Task: estimate the DFT-r2SCAN result for Al/H co-doped Hf₀.₅Zr₀.₅O₂ (antipolar o-phase, Pbca, 3.12% Al on cation sites, 1.56% H on anion sites) (0 GPa, Zr₁₆Hf₁₅AlO₆₃H quasirandom supercell, single configuration) (remark: not checked against measurements).
Answer: energy difference from the polar Pca2_1 phase, E − E(Pca2_1) -5.1 meV per formula unit

Task: estimate the DFT-PBEsol result for tetragonal (P42/nmc) Hf0.5Zr0.5O2 with Zn on 6.25% of the cation sites and W on 6.25% of the cation sites (stress-free, one quasi-random Hf14Zr14Zn2W2O64 cell) (remark: the same calculation in r2SCAN+rVV10 missed its lab check; the tetragonal cell has distorted in this method).
Answer: energy difference from the polar Pca2_1 phase, E − E(Pca2_1) 23.1 meV per formula unit

Q: What does DFT-r2SCAN give for t-HfO₂:Tm (P42/nmc) with 12.5% Tm on the cation sublattice and 3.12% charge-compensating V_O on the O sublattice (0 GPa, Hf₂₈Tm₄O₆₂ quasirandom supercell, single configuration) (remark: the same calculation in r2SCAN+rVV10 missed its lab check; the tetragonal cell is distorted, and is tetragonal only on average)?
A: The energy difference from the polar Pca2_1 phase, E − E(Pca2_1) is -5.9 meV per formula unit.

Q: What does DFT-r2SCAN give for antipolar orthorhombic (Pbca) ZrO2 with Al on 6.25% of the cation sites, Si on 3.12% of the cation sites and compensating vacancies on 1.56% of the O sites (stress-free, one quasi-random Zr29Al2SiO63 cell) (remark: not checked against measurements; the polar phase is strongly distorted)?
A: The energy difference from the polar Pca2_1 phase, E − E(Pca2_1) is 20.0 meV per formula unit.

Task: estimate the DFT-r2SCAN result for Sr+Nb co-substituted HfO₂ with the tetragonal P42/nmc structure (cation-site fractions: 3.12% Sr, 6.25% Nb) (0 GPa, Hf₂₉Nb₂SrO₆₄ quasirandom supercell, single configuration) (remark: the same calculation in r2SCAN+rVV10 missed its lab check; the tetragonal cell is distorted, and is tetragonal only on average).
Answer: energy difference from the polar Pca2_1 phase, E − E(Pca2_1) 45.5 meV per formula unit

Task: estimate the DFT (LDA) result for antipolar orthorhombic (Pbca) Hf0.5Zr0.5O2 with N on 1.56% of the anion sites and F on 1.56% of the anion sites (0 GPa, Hf₁₆Zr₁₆O₆₂NF quasirandom supercell, single configuration) (remark: not checked against measurements).
Answer: energy difference from the polar Pca2_1 phase, E − E(Pca2_1) -15.2 meV per formula unit

Q: What does r2SCAN+rVV10 give for tetragonal (P42/nmc) ZrO2 with Sr on 3.12% of the cation sites and Mo on 3.12% of the cation sites (stress-free, one quasi-random Zr30SrMoO64 cell) (remark: this method missed its lab check)?
A: The energy difference from the polar Pca2_1 phase, E − E(Pca2_1) is -0.5 meV per formula unit.

Q: What does DFT-PBEsol give for antipolar orthorhombic (Pbca) Hf₀.₂₅Zr₀.₇₅O₂ doped with 12.5 cat.% Y, charge-compensated by oxygen vacancies on 3.12% of the O sites (0 GPa, Zr₂₁Hf₇Y₄O₆₂ quasirandom supercell, single configuration) (remark: not checked against measurements; a more distorted form of the stress-free polar phase is lower)?
A: The energy difference from the polar Pca2_1 phase, E − E(Pca2_1) is -17.7 meV per formula unit.

Task: estimate the DFT (LDA) result for monoclinic HfO₂ (P21/c) alloyed with Sc and P at 6.25% and 6.25% of the metal sites, respectively (0 GPa, Hf₂₈Sc₂P₂O₆₄ quasirandom supercell, single configuration) (remark: not checked against measurements).
Answer: energy difference from the polar Pca2_1 phase, E − E(Pca2_1) -55.4 meV per formula unit

Q: What does DFT (LDA) give for monoclinic Hf₀.₅Zr₀.₅O₂ (P21/c) alloyed with Sr and W at 6.25% and 6.25% of the metal sites, respectively (0 GPa, Hf₁₄Zr₁₄Sr₂W₂O₆₄ quasirandom supercell, single configuration) (remark: not checked against measurements)?
A: The energy difference from the polar Pca2_1 phase, E − E(Pca2_1) is -25.0 meV per formula unit.

Task: estimate the DFT-PBEsol result for antipolar orthorhombic (Pbca) Hf₀.₅Zr₀.₅O₂ doped with 6.25 cat.% Li, charge-compensated by oxygen vacancies on 4.69% of the O sites (0 GPa, Hf₁₅Zr₁₅Li₂O₆₁ quasirandom supercell, single configuration) (remark: not checked against measurements; the polar phase is strongly distorted).
Answer: energy difference from the polar Pca2_1 phase, E − E(Pca2_1) -5.3 meV per formula unit

Q: What does r2SCAN+rVV10 give for La/H co-doped ZrO₂ (antipolar o-phase, Pbca, 3.12% La on cation sites, 1.56% H on anion sites) (0 GPa, Zr₃₁LaO₆₃H quasirandom supercell, single configuration) (remark: not checked against measurements)?
A: The energy difference from the polar Pca2_1 phase, E − E(Pca2_1) is -10.9 meV per formula unit.

Q: What does HSE06 on r2SCAN+rVV10 geometries give for monoclinic HfO₂ (P21/c) alloyed with Sr and Ta at 6.25% and 12.5% of the metal sites, respectively (0 GPa, Hf₂₆Ta₄Sr₂O₆₄ quasirandom supercell, single configuration) (remark: not checked against measurements)?
A: The energy difference from the polar Pca2_1 phase, E − E(Pca2_1) is -77.0 meV per formula unit.

Q: What does DFT-PBEsol give for the antipolar Pbca phase of HfO₂ with Ba and Mo substituted on 6.25% and 6.25% of the cation sites, respectively (0 GPa, Hf₂₈Ba₂Mo₂O₆₄ quasirandom supercell, single configuration) (remark: not checked against measurements)?
A: The energy difference from the polar Pca2_1 phase, E − E(Pca2_1) is -7.3 meV per formula unit.

Task: estimate the HSE06 on r2SCAN+rVV10 geometries result for non-polar orthorhombic (Pbcn) HfO2 with Sr on 3.12% of the cation sites and W on 3.12% of the cation sites (stress-free, one quasi-random Hf30SrWO64 cell) (remark: not checked against measurements).
Answer: energy difference from the polar Pca2_1 phase, E − E(Pca2_1) -16.6 meV per formula unit

Task: estimate the DFT-PBEsol result for Sr+W co-substituted ZrO₂ with the tetragonal P42/nmc structure (cation-site fractions: 6.25% Sr, 6.25% W) (0 GPa, Zr₂₈Sr₂W₂O₆₄ quasirandom supercell, single configuration) (remark: the same calculation in r2SCAN+rVV10 missed its lab check).
Answer: energy difference from the polar Pca2_1 phase, E − E(Pca2_1) -15.3 meV per formula unit

Q: What does DFT-PBEsol give for antipolar orthorhombic (Pbca) HfO2 with Al on 3.12% of the cation sites and V on 3.12% of the cation sites (stress-free, one quasi-random Hf30AlVO64 cell) (remark: not checked against measurements)?
A: The energy difference from the polar Pca2_1 phase, E − E(Pca2_1) is -9.1 meV per formula unit.

Task: estimate the DFT-r2SCAN result for antipolar orthorhombic (Pbca) HfO2 with Al on 6.25% of the cation sites and W on 3.12% of the cation sites (stress-free, one quasi-random Hf29Al2WO64 cell) (remark: not checked against measurements).
Answer: energy difference from the polar Pca2_1 phase, E − E(Pca2_1) 2.9 meV per formula unit

Task: estimate the DFT-r2SCAN result for antipolar orthorhombic (Pbca) HfO₂ doped with 18.8 cat.% Eu, charge-compensated by oxygen vacancies on 4.69% of the O sites (0 GPa, Hf₂₆Eu₆O₆₁ quasirandom supercell, single configuration) (remark: not checked against measurements; the polar phase is strongly distorted; a more distorted form of the stress-free polar phase is lower; a more distorted form of the stress-free antipolar phase is lower).
Answer: energy difference from the polar Pca2_1 phase, E − E(Pca2_1) -24.6 meV per formula unit

Q: What does DFT-PBEsol give for O-deficient, Tb-doped monoclinic HfO₂ (P21/c), 12.5% of cation sites holding Tb and 3.12% of O sites empty for charge neutrality (0 GPa, Hf₂₈Tb₄O₆₂ quasirandom supercell, single configuration) (remark: not checked against measurements)?
A: The energy difference from the polar Pca2_1 phase, E − E(Pca2_1) is -31.6 meV per formula unit.

Q: What does HSE06 on r2SCAN+rVV10 geometries give for O-deficient, Eu-doped monoclinic HfO₂ (P21/c), 12.5% of cation sites holding Eu and 3.12% of O sites empty for charge neutrality (0 GPa, Hf₂₈Eu₄O₆₂ quasirandom supercell, single configuration) (remark: not checked against measurements)?
A: The energy difference from the polar Pca2_1 phase, E − E(Pca2_1) is -38.5 meV per formula unit.

Q: What does HSE06 on r2SCAN+rVV10 geometries give for HfO₂ in the orthorhombic Pbcn structure with 3.12% Mg and 3.12% W substitution on the cation sublattice (0 GPa, Hf₃₀MgWO₆₄ quasirandom supercell, single configuration) (remark: not checked against measurements)?
A: The energy difference from the polar Pca2_1 phase, E − E(Pca2_1) is -20.9 meV per formula unit.

Q: What does DFT (LDA) give for monoclinic Hf₀.₅Zr₀.₅O₂ (P21/c) alloyed with Sc and V at 9.38% and 9.38% of the metal sites, respectively (0 GPa, Hf₁₃Zr₁₃Sc₃V₃O₆₄ quasirandom supercell, single configuration) (remark: not checked against measurements)?
A: The energy difference from the polar Pca2_1 phase, E − E(Pca2_1) is -34.2 meV per formula unit.

Task: estimate the DFT-r2SCAN result for t-phase ZrO₂ (P42/nmc) doped with 3.12% La (cation-site basis) and 1.56% Cl (anion-site basis) (0 GPa, Zr₃₁LaO₆₃Cl quasirandom supercell, single configuration) (remark: the same calculation in r2SCAN+rVV10 missed its lab check; the tetragonal cell has distorted in this method).
Answer: energy difference from the polar Pca2_1 phase, E − E(Pca2_1) 37.5 meV per formula unit

Q: What does DFT (LDA) give for t-phase ZrO₂ (P42/nmc) doped with 12.5% Gd (cation-site basis) and 6.25% F (anion-site basis) (0 GPa, Zr₂₈Gd₄O₆₀F₄ quasirandom supercell, single configuration) (remark: the same calculation in r2SCAN+rVV10 missed its lab check)?
A: The energy difference from the polar Pca2_1 phase, E − E(Pca2_1) is -6.7 meV per formula unit.

Q: What does DFT-PBEsol give for tetragonal (P42/nmc) Hf0.5Zr0.5O2 with La on 3.12% of the cation sites, Gd on 3.12% of the cation sites and compensating vacancies on 1.56% of the O sites (stress-free, one quasi-random Hf15Zr15LaGdO63 cell) (remark: the same calculation in r2SCAN+rVV10 missed its lab check; the tetragonal cell is distorted, and is tetragonal only on average)?
A: The energy difference from the polar Pca2_1 phase, E − E(Pca2_1) is 16.1 meV per formula unit.

Q: What does DFT (LDA) give for antipolar orthorhombic (Pbca) HfO2 with Y on 9.38% of the cation sites and V on 9.38% of the cation sites (stress-free, one quasi-random Hf26Y3V3O64 cell) (remark: not checked against measurements)?
A: The energy difference from the polar Pca2_1 phase, E − E(Pca2_1) is -1.4 meV per formula unit.

Q: What does r2SCAN+rVV10 give for monoclinic ZrO₂ (P21/c) alloyed with Ba and W at 6.25% and 6.25% of the metal sites, respectively (0 GPa, Zr₂₈Ba₂W₂O₆₄ quasirandom supercell, single configuration) (remark: not checked against measurements)?
A: The energy difference from the polar Pca2_1 phase, E − E(Pca2_1) is -15.2 meV per formula unit.

Task: estimate the DFT-r2SCAN result for the antipolar Pbca phase of Hf₀.₅Zr₀.₅O₂ with Ge and Ce substituted on 6.25% and 6.25% of the cation sites, respectively (0 GPa, Hf₁₄Zr₁₄Ge₂Ce₂O₆₄ quasirandom supercell, single configuration) (remark: not checked against measurements).
Answer: energy difference from the polar Pca2_1 phase, E − E(Pca2_1) 16.4 meV per formula unit

Q: What does DFT-r2SCAN give for monoclinic (P21/c) Hf0.5Zr0.5O2 with Ba on 6.25% of the cation sites and Ta on 12.5% of the cation sites (stress-free, one quasi-random Hf13Zr13Ta4Ba2O64 cell) (remark: not checked against measurements; the monoclinic phase is strongly distorted)?
A: The energy difference from the polar Pca2_1 phase, E − E(Pca2_1) is -65.7 meV per formula unit.

Q: What does DFT-r2SCAN give for monoclinic HfO₂ (P21/c) alloyed with Sc and V at 9.38% and 9.38% of the metal sites, respectively (0 GPa, Hf₂₆Sc₃V₃O₆₄ quasirandom supercell, single configuration) (remark: not checked against measurements)?
A: The energy difference from the polar Pca2_1 phase, E − E(Pca2_1) is -46.9 meV per formula unit.

Task: estimate the HSE06 on r2SCAN+rVV10 geometries result for tetragonal (P42/nmc) HfO2 with La on 6.25% of the cation sites, compensating vacancies on 1.56% of the O sites and uncompensated vacancies on 1.56% of the O sites (stress-free, one quasi-random Hf30La2O62 cell) (remark: the same calculation in r2SCAN+rVV10 missed its lab check; the tetragonal cell is distorted, and is tetragonal only on average).
Answer: energy difference from the polar Pca2_1 phase, E − E(Pca2_1) 25.8 meV per formula unit